Calculated properties

Formula & Case & Functional & Remark & ⁸⁹Y isotropic hyperfine coupling constant [MHz] & Axial component b of the ⁸⁹Y hyperfine tensor (where A∥ = a + 2b) [MHz] \\
\hline
C-type yttria & pair made of an Y vacancy defect and O-site N, charge -1, spin 1/2, on the Y site with 6 O at a mean 2.28 Å, about C1 symmetry, nucleus: Y with 5 O at 2.14 to 2.29 Å, 3.48 Å from the atom with the most spin & PBEsol on HSE06 geometries & this charge is never the stable one; the isotropic part lacks core polarization & -1.16 & -0.37 \\